DFT results

Calculations on HfCl4 adsorbed on amorphous Al2O3 with 7.2 OH per nm² (1.11 nm² cell) with transition-state theory on rev-vdW-DF2//r2SCAN+rVV10 (remark: not checked against measurements; includes a surface proton's move; one patch of a glass that a learned potential made; the slab has a lower form) yield an activation energy for molecular desorption from the Arrhenius equation at 250 °C of 2.01 eV, a base-10 logarithm of the rate constant for desorption of the intact molecule in s⁻¹ at 150 °C of -5.6, a base-10 logarithm of the rate constant for desorption of the intact molecule in s⁻¹ at 250 °C of -1.0, a base-10 logarithm of the rate constant for desorption of the intact molecule in s⁻¹ at 350 °C of 2.0 and a base-10 logarithm of the rate constant for desorption of the intact molecule in s⁻¹ at 450 °C of 4.2.
With rev-vdW-DF2, we obtain for cleavage of oxygen from surface-bound CH₃CH(CH₃)O, with CH₃CHCH₃ and O both staying adsorbed, on Al₃Ti(110) terminated by aluminum (remark: not checked against measurements) a surface reaction energy ΔE, each adsorbate in its own cell of -0.67 eV.
With detailed balance with unit sticking on RPBE//rev-vdW-DF2, we obtain for the ring species cyclo[C(CH₂)CHCHCHCH] adsorbed on Si-terminated PtSi(011), axes ordered b < a < c (remark: the same calculation in rev-vdW-DF2 missed its lab check on binding energies) a log10(k_des/s⁻¹) at 200 °C of 1.7, a log10(k_des/s⁻¹) at 300 °C of 4.6 and a log10(k_des/s⁻¹) at 400 °C of 6.6.
With r²SCAN, we obtain for an O atom (neighbours Ga at 1.98 Å (which has 4 O), In at 2.13 Å (5 O), Zn at 2.16 Å (5 O), In at 2.20 Å (5 O); 2.27 Å from the defect) at an O vacancy (charge +2; the missing O was bonded to 1 In, 2 Ga and 1 Zn; nearest metals Ga at 2.3 Å, In at 2.4 Å, Ga at 2.5 Å, Ga at 2.8 Å and Zn at 2.9 Å) in amorphous InGaZnO₄ (remark: not checked against measurements; a learned potential made the glass; without the cell's charged background, about 0.2 eV higher per unit of positive charge; with the core hole its sign may differ) an O 1s binding energy shift without final-state effects, relative to the O average in the defect-free film of 0.51 eV and an initial-state O 1s core-level binding energy shift relative to the same atom in the defect-free structure of 1.14 eV.
Calculations on an isolated neutral Pt–Pt atom pair (lowest electronic state found, head-on collision, vs. center-of-mass energy) with scalar-relativistic PBE0 (remark: not checked against measurements; lacks spin-orbit coupling, which matters here) yield a minimum interatomic separation R_min in a collision at 1 eV of 1.888 Å, a minimum interatomic separation R_min in a collision at 3 eV of 1.826 Å, a minimum interatomic separation R_min in a collision at 10 eV of 1.685 Å, a minimum interatomic separation R_min in a collision at 30 eV of 1.498 Å and a minimum interatomic separation R_min in a collision at 100 eV of 1.252 Å.
With r²SCAN, we obtain for ZnO (wurtzite), Mg content 50% of cation sites ((0001) film, equibiaxial strain -1%, one SQS realization, cell contents Zn₂₄Mg₂₄O₄₈) (remark: not checked against measurements) a κ⊥ (static, perpendicular to c, fixed strain) of 6.65 and a static k value along c at fixed strain of 7.55.
Calculations on an O vacancy near the interface of SiO₂ on Si-strained Si₀.₅Ge₀.₅(001) (2.1 Å from interface 2 in a-SiO₂, coordinated by 2 Si) with TASK (remark: one site in one model; the defect moves or rebonds away from this site; the same calculation in HSE06 missed its lab check) yield an effective correlation energy U_eff at charge state +1 of -0.92 eV.
With PBE0-D3(BJ)/SMD//B3LYP-D4, we obtain for the aqueous cleavage of the Ge-O bond of Ge(OH)3-OGeH3 (a cluster model of GeO2) by F⁻ (3 further explicit waters, etchant at 1 mol/L, associative path) (remark: this method missed its lab check) a G_rel of the reactant complex (RC) at 25 °C, with the infinitely separated reactants set to zero of 16.3 kJ/mol, a ΔG_TS1 relative to the sum of the isolated reactants (Ge–F bond making, T = 25 °C) of 36.6 kJ/mol, a Gibbs energy change from the separated reactants to the first intermediate (adduct) at 25 °C of 19.5 kJ/mol, a TS2 free energy vs. free reactants (2 H transfers, 25 °C) of 69.9 kJ/mol, a Gibbs free energy of the second intermediate (adduct) relative to the separated reactants at 25 °C of 70.5 kJ/mol and a Gibbs free energy of TS3 (Ge-O bond cleavage) relative to the separated reactants at 25 °C of 71.5 kJ/mol.
With ωB97M-V//r2SCAN+rVV10, we obtain for SiMe4 adsorbed on α-cristobalite SiO2(101) with 4.9 single silanols per nm² (associative (non-dissociative) adsorption at 0.61 nm⁻²) (remark: the same calculation in r2SCAN+rVV10 missed its lab check) an adsorption energy E_ads (negative = exothermic) of -0.45 eV.
Calculations on NH3 adsorbed on GaN(0001), with NH2 on three in four of the top Ga atoms and NH3 on the rest (associative (non-dissociative) adsorption at 0.95 nm⁻²) with r2SCAN+rVV10 (remark: not checked against measurements; the slab has an unscreened polarization field) yield an adsorption energy E_ads (negative = exothermic) of -0.29 eV.
Calculations on one copper atom adsorbed on the bare (001) face of β-phase Mo₂N with transition-state theory on RPBE with rev-vdW-DF2's prefactor (remark: the same calculation in r2SCAN+rVV10 missed its lab check on barriers) yield a single-path hopping rate in the most favourable direction at 25 °C of 0.082 s⁻¹, a single-path hopping rate in the most favourable direction at 100 °C of 57 s⁻¹, a single-path hopping rate in the most favourable direction at 250 °C of 97000 s⁻¹ and a single-path hopping rate in the most favourable direction at 400 °C of 6.1e+06 s⁻¹.
With r²SCAN, we obtain for an In atom (bonded to 5 O; 2.92 Å from the defect) at interstitial H (charge +1; as a hydroxyl; nearest metals Zn at 2.2 Å, Zn at 2.3 Å, In at 2.4 Å, Zn at 2.8 Å and In at 2.9 Å) in amorphous In-Zn oxide (In:Zn = 1:1) (remark: not checked against measurements; a learned potential made the glass; without the cell's charged background, about 0.2 eV higher per unit of positive charge; with the core hole its sign may differ) an In 1s binding energy shift without final-state effects, relative to the In average in the defect-free film of -0.27 eV and an initial-state In 1s core-level binding energy shift relative to the same atom in the defect-free structure of 0.19 eV.
Calculations on gaseous PGMEA (name: 1-methoxy-2-propyl acetate) with PBE0-D3(BJ)//ωB97X-D3(BJ) yield a vertical ionization energy of 9.44 eV.
With optB88-vdW//r2SCAN+rVV10, we obtain for the reaction Si-H* + BuSH → Si-SBu* + H2 (BuSH = butanethiol) on 2×1-reconstructed Si(100) with both atoms of each dimer terminated by one H apiece (1.18 nm² of surface per supercell) (remark: not checked against measurements) a reaction energy from the separated reactants to the adsorbed products of -0.88 eV and an energy of the separated products relative to the separated reactants of -0.88 eV.
Calculations on gaseous MnBr2⁺ (quintet, cation of: manganese dibromide) with PBE0-D3(BJ)//ωB97X-D3(BJ) yield an electronic energy of the S = 3 state relative to the S = 2 state of 0.22 eV.
With ωB97M-V//ωB97X-D3(BJ), we obtain for the polar dissociation of an isolated VI₂ molecule to VI⁺ and I⁻ by electron impact (remark: not checked against measurements) a thermochemical threshold at 0 K of 7.54 eV.